r2SCAN meta-GGA run on Ho/BAs (001) stack finished: interfacial energy per unit area (γ_int) = -1.71 J m-2
r2SCAN meta-GGA run on Al on BAs(001) finished: interfacial energy per unit area (γ_int) = 0.878 J m-2
r2SCAN meta-GGA run on Y3Si5 on Si(110), with segregated Li finished: interfacial energy per unit area (γ_int) = 0.708 J m-2
r2SCAN meta-GGA run on Eu/CdSe (10-10) stack finished: interfacial energy per unit area (γ_int) = -3.88 J m-2